Calculated properties

Q: What does ωB97M-V/C-PCM//B3LYP-D4 give for the aqueous cleavage of the Si-Si bond of SiF3-SiH2CH3 (a cluster model of carbon-doped silicon) by HF (3 further explicit waters, etchant at 1 mol/L, associative path) (remark: this method missed its lab check)?
A: The Gibbs energy of the reactant complex relative to the separated reactants (25 °C) is 28.0 kJ/mol, the Gibbs energy of the first transition state relative to the separated reactants (Si-F forms and H transfer, 25 °C) is 34.8 kJ/mol, the Gibbs energy of the intermediate relative to the separated reactants (adduct, 25 °C) is 28.8 kJ/mol, the Gibbs energy of the second transition state relative to the separated reactants (Si-Si breaks and 2 H transfers, 25 °C) is 133.6 kJ/mol and the Gibbs energy of the product complex relative to the separated reactants (25 °C) is -96.2 kJ/mol.

Task: estimate the CCSD(T)//ωB97X-D3(BJ) result for the WCl4(OH2) + O⁻ channel of DEA to gaseous WOCl4(OH2) (remark: not checked against measurements; some of this molecule's thresholds have a large triples correction).
Answer: thermochemical threshold energy at 0 K 4.71 eV

Task: estimate the LAK on r2SCAN geometries result for a Ga atom (neighbours O at 1.78, 1.79, 1.83 and 1.93 Å; nearest metal In at 3.02 Å; 2.43 Å from the defect) at interstitial H (charge +1; as a hydroxyl; nearest metals Ga at 2.2 Å, Ga at 2.4 Å, Ga at 2.7 Å, Ga at 2.7 Å and Ga at 2.8 Å) in amorphous In-Ga oxide (In:Ga = 1:2) (remark: such values missed their lab check; a learned potential made the glass; includes a lasting rearrangement of the glass).
Answer: quadrupole coupling C_Q of ⁷¹Ga 29.8 MHz and field-gradient asymmetry η 0.18

Task: estimate the result of a mean-field microkinetic model on r2SCAN+rVV10//rev-vdW-DF2 (worse than guessing on published processes) for CoCp2 → O2 thermal ALD of Co on Co(0001) (doses: 10 Pa for 2 s then 100 Pa for 10 s, with 5 s purges) (remark: this model missed its lab check; the growth of metal is probably false, as such processes give oxides; the model has no sink for the precursor's carbon, so any that stays limits growth; self-limited growth, with solid Co3O4 favoured).
Answer: net Co growth per cycle (300 °C) 2.0 atoms/nm²

Task: estimate the PW6B95-D3(BJ)//ωB97X-D3(BJ) result for the product complex of the gas-phase reaction Hf(MeCp)2(CH3)2 + Si(NH2)4 → Hf(MeCp)(CH3)2(NH2) + Si(NH2)3(cyclo[C(CH3)CHCHCHCH]) (singlet; second reactant: a molecular model of an amino group; surface modeled: silicon nitride) (remark: not checked against measurements).
Answer: enthalpy at 298 K relative to the separated reactants 83.8 kJ/mol

Task: estimate the ωB97M-V/C-PCM//B3LYP-D4 result for H3O⁺-assisted cleavage of the Si–O bond by HF in water for the SiH(GeH3)2-OH cluster model of SiGe (3 further explicit waters, etchant at 1 mol/L, its parts already together, associative path) (remark: this method missed its lab check; no saddle was found, so a constrained structure stands in for it).
Answer: Gibbs energy of the second transition state relative to the separated reactants (Si-O breaks, 25 °C) 22.2 kJ/mol

Q: What does harmonic transition-state theory on RPBE//rev-vdW-DF2 give for the elementary step Ir(CH2CHCH2)3* → Ir(CH2CHCH2)2* + CH2CHCH2* over Ir(111) in the presence of 3.7 preadsorbed NH species per nm² (1.61 nm² cell) (remark: the layer rearranges into a lower form than its reference; counts from the reactant's rearranged layer; the top may be too high, as its layer is in a higher form than the reactant's; the search may have missed a lower arrangement of the layer; DFT didn't follow the whole path; the saddle is mainly another motion than the bond's breaking; may be too fast, as any rise to the separated fragments isn't counted; the reactant is unbound in this method, so this means little)?
A: The log10 of the forward rate constant in s⁻¹ (200 °C) is 2.7, the log10 of the forward rate constant in s⁻¹ (300 °C) is 4.6 and the log10 of the forward rate constant in s⁻¹ (400 °C) is 5.9.

Q: What does a mean-field microkinetic model on optB88-vdW//rev-vdW-DF2 (worse than guessing on published processes) give for thermal ALD of Rh on Rh(211) from Rh(EtCp)(chd), then HCOOH (doses: 10 Pa for 2 s then 100 Pa for 10 s, with 5 s purges, chd: 1,3-cyclohexadiene) (remark: this model missed its lab check; every site acts as a step edge in the model; the precursor already loosens a ligand as it lands; the model has no sink for the precursor's carbon, so any that stays limits growth; self-limited growth)?
A: The net Rh growth per cycle (400 °C) is 3.4 atoms/nm².

Task: estimate the r2SCAN on HSE06 geometries result for Cu_Hf in hafnium orthosilicate (HfSiO4) (space group I4_1/amd, tetragonal) (charge -2, spin 1/2, about C2v symmetry, nucleus: Si with 4 O at 1.62 to 1.64 Å, 3.51 Å from the atom with the most spin, mean of 2 alike) (remark: the isotropic part lacks core polarization).
Answer: isotropic ²⁹Si hyperfine coupling a -9.96 MHz and axial ²⁹Si hyperfine coupling b (A∥ = a + 2b) -1.41 MHz

Q: What does r²SCAN give for interstitial nitrogen (N_i) diffusion in pentatitanium trisilicide (Ti5Si3) (space group P6_3/mcm, hexagonal) (at the highest saddle for diffusion in three dimensions, N next to 2 Si and 3 Ti)?
A: The shortest N-Si distance is 1.77 Å, the shortest N-Ti distance is 1.93 Å, the distance of N from the nearest ideal Si site is 1.28 Å and the length of N's hop is 1.67 Å.

Q: What does optB88-vdW//rev-vdW-DF2 give for NiI on Al-terminated Ni2Al3(10-11) (remark: the same calculation in rev-vdW-DF2 missed its lab check)?
A: The formation energy (against Ni(s), HI(g) and H2(g)) is -2.66 eV.

Task: estimate the PW6B95-D3(BJ)//ωB97X-D3(BJ) result for the reactant complex of the gas-phase ligand exchange Sc(Me-amd)Cp2 + AlH3 → ScH(Me-amd)Cp + AlH2Cp (singlet; Me-amd: N,N'-dimethylacetamidinate) (remark: not checked against measurements).
Answer: enthalpy at 298 K relative to the separated reactants -159.7 kJ/mol

Q: What does PBEsol on HSE06 geometries give for a nearest-neighbor S_N–Li_Al pair in wurtzite aluminum nitride (space group P6_3mc, hexagonal) (charge +2, spin 3/2, about C3v symmetry, nucleus: Al with 3 N at 1.85 to 1.86 Å and 1 S at 2.27 Å, 3.21 Å from the atom with the most spin, mean of 3 alike) (remark: the ground state is unsure)?
A: The quadrupole coupling eQVzz/h of ²⁷Al is 12.7 MHz and the net spin on the atom (in its Voronoi cell) is 0.013 electrons.

Q: What does rev-vdW-DF2 give for the reaction Ru(CH2CHCH2)2(cod)* → Ru(CH2CHCH2)(CH2CHCH)(cod)* + H* on Ru(0001) precovered with 7.5 CO per nm² (1.59 nm² cell, cod: 1,5-cyclooctadiene) (remark: this method missed its lab check on clean surfaces' barriers; the clean surface's value is doubtful)?
A: The energy of the transition state less that on the clean surface, both relative to the gas is 0.16 eV.

Task: estimate the HSE06 on r2SCAN+rVV10 geometries result for 2H-WSe2:Sb (P63/mmc, [Sb] = 6.7×10²⁰ cm⁻³, 2.08% of Se sites) (bulk layered crystal, periodic array of neutral dopants, at the undoped r2SCAN+rVV10 lattice, no spin-orbit coupling) (remark: not checked against measurements).
Answer: band velocity relative to the undoped band's (corrected for the array's band folding, at the Fermi surface) 0.92, spectral weight kept by the unfolded band (at the Fermi surface) 76 %, share of the band on Sb (at the Fermi surface) 7.2 % and share of the band on the replaced atom before doping (at the Fermi surface) 0.5 %

Task: estimate the r2SCAN+rVV10 result for an O atom (bonded to C, and to Cu of the surface) of intact adsorbed acetic acid on uncovered (100) face of copper (coverage 0.99 per nm²).
Answer: bond length O-C 1.23 Å, bond length O-Cu (to the surface) 2.06 Å and height above the adsorbate-free surface's top heavy atom 2.1 Å

Q: What does r²SCAN give for a suspended (0001)-oriented film, 0.39 nm in thickness, of IrAl3 (space group P6_3/mmc, hexagonal) (3 atomic layers, both faces Al-terminated and cut 1.32 Å above the next Al/Ir layer) (remark: magnetic here, unlike the bulk, perhaps spuriously)?
A: The relaxed interlayer spacing (layers 1 and 2 from the top) is 1.268 Å and the relaxed interlayer spacing (layers 2 and 3 from the top) is 1.268 Å.

Task: estimate the RPBE//r2SCAN+rVV10 result for the reaction O-H* + Ta(NMe2)5 → O-Ta(NMe2)4* + HNMe2 (first ligand exchange) on hydroxylated monoclinic HfO2(-111), with 2.3 terminal OH, 2.3 bridging OH and 2.3 H2O per nm² (1.31 nm² cell) (remark: r2SCAN+rVV10 missed its lab check on barriers; the path ends above the lowest product, and the step's own rise may be far lower).
Answer: overall barrier (largest rise from any state to a later one, desorption included) 2.07 eV

Q: What does r2SCAN+rVV10 give for a Pca2_1 Hf0.5Zr0.5O2 (010) slab in vacuum (2 cation layers) (polar axis c, Hf and Zr in alternate planes, bare) (remark: this method missed its lab check; it may have no barrier to the lower form; only metastable)?
A: The change from the bulk in the spacing between cation layers 1 and 2 (counted from the surface, mean of both faces) is -8.4 %.

Q: What does r2SCAN molecular dynamics give for one impact of a neutral 50 eV Xe atom on clean Si(100) surface with the p(2×2) buckled-dimer reconstruction (incident along the normal, on a line that passes 1.79 Å from Si at the top and 0.84 Å from Si 1.4 Å below the top, slab at 0 K, depths below the host's highest atom, negative above it) (remark: one trajectory, not a mean)?
A: The kinetic energy of the slab (at 1.3 fs) is 0.00 eV, the kinetic energy of the slab (at 8.9 fs) is 0.00 eV, the kinetic energy of the slab (at 16.5 fs) is 0.01 eV, the kinetic energy of the slab (at 24.1 fs) is 0.10 eV, the kinetic energy of the slab (at 31.9 fs) is 0.61 eV and the kinetic energy of the slab (at 40.1 fs) is 2.39 eV.

Task: estimate the r2SCAN+rVV10 result for the reaction O-H* + Co(acac)2 → O-Co(acac)* + Hacac (first ligand exchange) on α-cristobalite SiO2(101) terminated by 4.9 non-geminal single silanol groups per nm² (1.63 nm² cell) (remark: this method missed its lab check on barriers; a structure isn't fully relaxed).
Answer: transition-state energy (relative to the separated reactants) -0.92 eV

Q: What does PBEsol on HSE06 geometries give for a nearest-neighbor Zr_Ga–Li_Ga pair in β-gallia (space group C2/m, monoclinic) (charge 0, spin 1/2, on the Ga site with 4 O at a mean 1.84 Å and the Ga site with 6 O at a mean 2.00 Å, about C1 symmetry, nucleus: Zr with 6 O at 1.92 to 2.29 Å, part of the defect, 4.48 Å from the atom with the most spin)?
A: The quadrupole coupling eQVzz/h of ⁹¹Zr is -51.6 MHz and the net spin on the atom (in its Voronoi cell) is 0.000 electrons.

Q: What does r2SCAN+rVV10 give for a surface Ti atom (bonded to 5 N, and to O of the adsorbate; 0.1 Å below the adsorbate-free surface's top heavy atom; one of 2 alike) beside intact adsorbed RuCpEt(CO)2 on clean TiN(100) surface (coverage 0.86 per nm²)?
A: The shortest bond length Ti-N is 2.09 Å, the longest bond length Ti-N is 2.15 Å and the bond length Ti-O (to the adsorbate) is 2.13 Å.

Q: What does r²SCAN give for Os_B in zirconium diboride (ZrB2) (space group P6/mmm, hexagonal)?
A: The Bader charge of Os is -1.50 e, the magnetic moment of Os is 0 μB, the relaxation volume is 18.0 Å³ and the shortest Os-B distance is 2.03 Å.

Q: What does LAK on r2SCAN geometries give for a Zn atom (bonded to 4 O; 3.74 Å from the defect) at an O vacancy with one H 3.1 Å away (charge -1; as H on metal; the missing O was bonded to 3 Ga; the metals nearest to the vacant site are Ga at 1.6 Å, Ga at 2.3 Å, Ga at 2.6 Å, Ga at 3.0 Å and Zn at 3.2 Å) in amorphous 1:4:1 indium-gallium-zinc oxide (remark: such values missed their lab check; a learned potential made the glass; it may ionize in a larger cell; metals trap two of the electrons, and in HSE06 such forms are almost never as stable as charge +1; includes a lasting rearrangement of the glass)?
A: The quadrupole coupling C_Q of ⁶⁷Zn is -29.3 MHz.

Q: What does r²SCAN give for C_i in niobium disilicide (NbSi2) (space group P6_222, hexagonal) (most stable site, C next to 4 Si)?
A: The vibrational energy ħω of C in the fixed host (lowest of three modes) is 48 meV, the vibrational energy ħω of C in the fixed host (middle of three modes) is 52 meV and the vibrational energy ħω of C in the fixed host (highest of three modes) is 66 meV.

Task: estimate the LDA on r2SCAN+rVV10 geometries result for a shorted capacitor of wurtzite Al0.67Sc0.33N (0001) on Al(111) and under Ru(0001) (8 cation planes thick, ordered alloy with zigzag chains of the rarer cation, fcc Al and hcp Ru strained to fit the film, abrupt single-domain model, at the bottom electrode) (remark: the same calculation in r2SCAN+rVV10 missed its lab check; an electrode reconstructed; includes any change in the interface's bonding).
Answer: change in the electron barrier on polarization switching (pointing away from the electrode minus toward it) 0.12 eV

Q: What does DD-RSH-CAM give for Rh on Si's site in GeSi3 (space group P-4m2) (an ordered alloy, on the 1c site with 4 Si neighbours at a mean 2.36 Å) (remark: a charge may not be stable; unreliable, as a larger cell changes the relaxation energy greatly; this method missed its lab check on levels)?
A: The relaxation energy (hole capture at charge 0) is 0.24 eV and the mean phonon energy (hole capture at charge 0) is 29 meV.

Task: estimate the LAK on r2SCAN geometries result for an O atom (bonded to 1 In and 2 Ga; to 1 In, 2 Ga and 1 Zn without the defect; 2.33 Å from the defect) at an O vacancy (charge 0; the missing O was bonded to 1 In and 2 Ga; nearest metals Ga at 1.4 Å, Ga at 1.5 Å, In at 3.3 Å, In at 3.4 Å and Ga at 3.5 Å) in amorphous 1:2:1 indium-gallium-zinc oxide (remark: such values missed their lab check; a learned potential made the glass; includes a lasting rearrangement of the glass).
Answer: quadrupole coupling C_Q of ¹⁷O -3.12 MHz

Task: estimate the r2SCAN+rVV10 result for a SnSSe-on-SnSe2 heterobilayer at a fractional upper-layer shift of 5/6 of the long unit-cell diagonal from the AbC CaB registry, SnSSe ordered S-Sn-Se bottom to top (sites lettered from the bottom, anions in capitals, strained to a common lattice, AbC AbC is at 1/3) (remark: not checked against measurements).
Answer: energy relative to AbC AbC stacking 58.72 meV per unit cell, interlayer spacing between the facing atomic planes 3.542 Å and electrostatic potential step (vacuum above minus below) 294.5 mV

Task: estimate the r2SCAN with HSE06 band edges result for Pd_i in FeSi-type ruthenium monosilicide (remark: an unsure finite-size correction; a lower state may be missing; this method missed its lab check on levels).
Answer: zero phonon line (hole capture at charge -1) 0.48 eV

Task: estimate the HISS result for an Al vacancy near the SiO2/polar-Al0.25Ga0.75N interfaces (5.9 Å into the Al0.25Ga0.75N from interface 1, the metal face, (0001), of Al0.25Ga0.75N against SiO2, at a site bonded to 4 N) (remark: one site in one model; a metastable level in HSE06; a broken-symmetry spin state; the same calculation in HSE06 missed its lab check).
Answer: transition level above valence band of Al0.25Ga0.75N (+1/0) 0.92 eV